Computed values

r²SCAN-D4/SMD//B3LYP-D4 run on silicon nitride wet-etch step in which water, aided by HF, cleaves the Si-N bond of the model cluster SiF₃-NHSiH₃ in aqueous solution, associative pathway, 3 additional explicit waters, etchant concentration 1 mol/L (remark: this method missed its lab check; another path, with a much lower barrier, may be taken instead; rough, as its top isn't a saddle; ωB97M-V's Si-N barriers are far below those from measured etch rates) finished: largest free energy barrier at 25 °C measured from the reactants or any preceding minimum = 26.9 kJ mol⁻¹, per-bond log10 TST rate (rate in s⁻¹) for 1 M etchant at T = 25 °C = 8.1
B2GP-PLYP-D3(BJ)//ωB97X-D3(BJ) run on formation of the GeBr₃⁺/I⁻ ion pair in electron collisions with free GeBr₃I molecules (remark: not checked against measurements) finished: thermodynamic threshold energy at 0 K = 7.60 eV
PBE0-D3(BJ)//ωB97X-D3(BJ) run on gas-phase DEA reaction (SiCl₃)₂O + e⁻ → SiCl₃OSiCl₂ + Cl⁻, parent molecule: hexachlorodisiloxane (remark: not checked against measurements) finished: thermodynamic threshold energy at 0 K = 1.17 eV
r²SCAN ΔSCF on r²SCAN+rVV10 geometries run on pristine β-Si₃N₄(0001), Cl atom (bonded to Si of the surface) of reacted BCl3 (split into BCl2 (on N and Si) and Cl (on Si)), 0.67 nm⁻² coverage (remark: its lab check passed, but had no case like this; the surface is metastable, as it has a lower form; other products may be lower) finished: binding energy E_b of the chlorine 2p3/2 level with respect to the vacuum level of the surface without adsorbates (calibrated to one measured line) = 205.19 eV
rev-vdW-DF2 on r²SCAN+rVV10 geometries run on FSG (SiOF) with 7 at.% F (modeled as Si₃₆F₈O₆₈), reaction Si-F + HCl → Si-Cl + HF of one molecule with one Si-F bond, single site chosen for low TS energy, bond length: 1.58 Å, attacked Si coordination: F 1.58 Å, O 1.61 Å, O 1.61 Å, O 1.61 Å, leaving F coordination: 1 Si (remark: barely checked against measurements; the glass is a bond-switching model; probably about 0.2 eV too low, to judge by coupled cluster on molecules) finished: E_TS (vs. free gas + empty glass) = 1.35 eV, activation barrier ΔE‡ referenced to the molecule's most stable precursor state at the bond = 1.69 eV
r²SCAN+rVV10 run on SiMe3(NMe2) adsorbed on bare In0.5Ga0.5As(110), molecular adsorption, coverage 0.69 nm⁻² (remark: the alloy is an ordered stand-in) finished: adsorbate net charge from Bader analysis = 0.05 e, adsorption-induced vacuum level shift = -0.85 eV
r²SCAN+rVV10 run on amorphous SiO2 with one OH group to six Si (modelled as Si36O75H6), one CH4 molecule (remark: not checked against measurements; the glass is a bond-switching model) finished: solution energy E_sol at the lowest-energy site (gas-phase reference, negative = bound, median over 5 simulation cells) = -0.31 eV, energy of solution from the free gas into the most stable site, zero-point energy included (negative if bound, median of 5 simulation cells) = -0.27 eV
r²SCAN-D4//ωB97X-D3(BJ) run on the gas-phase dissociative electron attachment e⁻ + APTES → CH3CH2OSi(CH2CH2CH2)(OCH2CH3)2 + NH2⁻, parent molecule: (3-aminopropyl)triethoxysilane (remark: not checked against measurements) finished: thermodynamic threshold energy at 0 K = 2.75 eV
r²SCAN+rVV10 run on otherwise H-covered Si(001)-2×1, reaction SiHCl3(g) → SiHCl2* + Cl* (dissociative adsorption) at neighbouring atoms of two dimers in one row (bare Si and bare Si), 2.36 nm² cell (remark: not checked against measurements) finished: energy of adsorption before reaction, with negative values for bound states = -0.39 eV, reaction energy from separated reactants to product = -2.54 eV
CCSD(T)//ωB97X-D3(BJ) run on gas-phase dissociative ionization e⁻ + AgMe → Ag⁺ + CH3 + 2 e⁻ (remark: not checked against measurements) finished: thermodynamic threshold energy at 0 K = 9.41 eV
DFT-r2SCAN run on α-quartz SiO2(0001) with 9.7 geminal silanols per nm², recoil ejection of OH from the surface, kick along the outward normal to the group OH as a whole, which has 1 O-Si bond to the surface and whose O lies 0.01 Å below the highest atom, 1.44 nm² cell at 0 K finished: bond length d_O–Si to the substrate before the impulse = 1.64 Å, O-H bond length within the group (before the kick) = 0.98 Å, sum of Bader charges over the group's atoms prior to recoil = -0.79 e, pre-kick Bader charge of the kicked O = -1.50 e, average QTAIM charge of the Si atoms directly bonded to it before the impulse = 3.22 e
DFT-HSE06 run on 4H-SiC (space group P63mc), Ni on Si's site, 4H polytype, charge -2, spin 1, on the hexagonal site of Si, about C3v symmetry, nucleus: Si with 4 C at 1.82 to 1.91 Å, 3.1 Å from the atom with the most spin, mean of 3 alike finished: local spin population from Voronoi analysis = 0.001 electrons, s-orbital spin population in the atom's PAW sphere = -0.001 electrons, integrated d spin density inside the atomic PAW sphere = 0.001 electrons
rev-vdW-DF2 run on substitutional W on one Si site 5.6 Å below the Si-terminated ZrSi₂(021) surface, axes c < a < b, W relaxes off the site finished: perpendicular height of tungsten measured from the outermost atoms of the clean surface = -5.91 Å, Δr(W) relative to the lattice site = 0.83 Å, d_min(W–Si) = 2.66 Å, d_min(W–Zr) = 2.74 Å, Bader effective charge of W = -0.25 e, maximum host-atom displacement Δr_max = 0.44 Å
r²SCAN+rVV10 run on acetic acid adsorbed on bare Ni(111), coverage 1.20 per nm², intact finished: adsorbate net charge from Bader analysis = -0.04 e, ΔΦ_ads = -1.15 eV, unsigned net spin moment of the adsorbate by Hirshfeld population analysis = 0.01 Bohr magnetons
transition-state theory on rev-vdW-DF2//r²SCAN+rVV10 run on Mo(110) (clean surface), C6H6 adsorbed, surface cell area 1.12 nm² (remark: this method missed its lab check on desorption) finished: Arrhenius E_des for intact molecular desorption at 250 °C = 2.54 eV, log10(k_des/s⁻¹) for molecular desorption at 150 °C = -13.1, log10(k_des/s⁻¹) for molecular desorption at 250 °C = -7.3, log10(k_des/s⁻¹) for molecular desorption at 350 °C = -3.4, log10(k_des/s⁻¹) for molecular desorption at 450 °C = -0.6
DFT-r2SCAN run on amorphous InGaZnO_x (In/Ga/Zn molar ratio 1/3/2), O atom (bonded to 3 Ga; 2.95 Å from the defect) at an O vacancy (charge 0; the missing O was bonded to 1 Ga and 3 Zn; nearest metals Zn at 1.4 Å, Ga at 1.6 Å, Zn at 2.0 Å, Zn at 2.0 Å and Ga at 3.1 Å) (remark: such values missed their lab check; a learned potential made the glass) finished: ¹⁷O C_Q = 4.47 MHz, quadrupolar asymmetry = 0.40
r²SCAN ΔSCF on r²SCAN+rVV10 geometries run on OH-terminated m-ZrO₂(1̄11) (4.5 bridging OH nm⁻²), O atom (bonded to Ru, and to Zr of the surface; one of 2 alike) of intact adsorbed RuO4, 0.75 nm⁻² coverage (remark: its lab check passed, but had no case like this; a bond of the surface opens; less sure, as electrons probably drifted into a level that the hole pulls down) finished: binding energy E_b of the oxygen 1s level with respect to the vacuum level of the surface without adsorbates (calibrated to one measured line) = 535.31 eV, ΔE_B(O 1s) relative to the substrate line = 0.65 eV, core-hole screening contribution to the O 1s BE shift relative to the substrate signal = -0.83 eV
ωB97X-D3(BJ) run on protonolysis reaction SiH₃N(CH₃)₂(g) + HI(g) → SiH₃I(g) + HN(CH₃)₂(g) finished: Si–N bond distance (reacting bond, first reactant) = 1.72 Å, Si–N Mayer bond order in the first reactant (reacting bond) = 1.11, net charge on the Si atom in reactant 1 by Hirshfeld partitioning = 0.34 e, r(H-I) for the reacting bond of reactant 2 = 1.61 Å, BO_Mayer(H–I) of the reacting bond in reactant 2 = 0.99
optB88-vdW//PBE0-D3(BJ) run on gas-phase reaction Al(N(CH3)2)2Br → AlH(N(CH3)2)Br + CH3NCH2 (remark: the same calculation in ωB97M-V missed its lab check on main-group barriers) finished: activation enthalpy of an individual reaction step at 298 K = 152.8 kJ mol⁻¹
DD-r²SCAN run on alpha-Al₂O₃, point defect P_Al, net magnetization 1 μB (q = -1), 0 μB (q = -2) (remark: such values missed their lab check) finished: emission linewidth at 0 K for electron capture by the -1 charge state = 0.63 eV, free-to-bound emission linewidth at 0 K (hole capture in charge state -2) = 0.61 eV
transition-state theory on rev-vdW-DF2//r²SCAN+rVV10 run on Cu(111) (clean surface), bis(ethylcyclopentadienyl)ruthenium adsorbed on a full inhibitor layer of 1-hexyne (bound by BuCCH → C6H9* + ½ H2; 6.1 per nm²), 1.48 nm² supercell, gas pressure 10 Pa (remark: not checked against measurements; with estimated vibrations) finished: log10 of the equilibrium fractional coverage by the intact molecule at 250 °C, ignoring reactions = -11.7
scalar-relativistic r²SCAN run on isolated neutral Sc–As atom pair, unrestricted formalism, lowest electronic state obtained finished: net number of unpaired electrons at 2 Å = 0.00, net number of unpaired electrons at 2.2 Å = 0.00
harmonic transition-state theory on rev-vdW-DF2 run on CH₂NH₂* → CH₂NH* + H* on the Si-terminated C54-TiSi₂(111) surface (remark: this method missed its lab check on barriers) finished: lg(k_fwd/s⁻¹) at 200 °C = 4.1, lg(k_fwd/s⁻¹) at 300 °C = 5.5, lg(k_fwd/s⁻¹) at 400 °C = 6.6, log10 of the reverse reaction rate per site in s⁻¹ at unit coverages and 300 °C = 2.1
r²SCAN+rVV10//rev-vdW-DF2 run on an adlayer of atomic F on Al-terminated γ-TiAl(110), 1.37 nm² cell (remark: not checked against measurements; the surface itself rearranges; may be far too high, as forms that rebuild the surface were set aside; the slab's lower magnetic state isn't used) finished: mean energy of formation per adsorbate from F₂(g) at 23.4 per nm² = -4.70 eV